Simulation summary

Crystal, Space group, Case, Functional, Remark, Isotropic ⁶⁹Ga hyperfine coupling a [MHz], Axial ⁶⁹Ga hyperfine coupling b (A∥ = a + 2b) [MHz]
wurtzite GaN, P63mc, "Mn on Ga's site, charge +2, spin 1, about C3v symmetry, nucleus: Ga with 4 N at 1.94 to 1.95 Å, 5.51 Å from the atom with the most spin, mean of 3 alike", r²SCAN on HSE06 geometries, the isotropic part lacks core polarization; in a test radical the isotropic part was over 25% off the all-electron value, 1.03, 0.10